Sc(CH3C(CH2)CH3)Br2 adsorbed on a (111)-oriented Al3Sc substrate with a mixed Al/Sc terminating layer | rev-vdW-DF2 | smallest bond length between Sc of the adsorbate and Al of the surface: 2.77 Å | smallest bond length between Br of the adsorbate and Sc of the surface: 2.80 Å | max. Sc-Br bond length (adsorbate): 2.62 Å | intra-adsorbate Sc–C bond length: 2.46 Å | longest C-C bond length in the adsorbate: 1.50 Å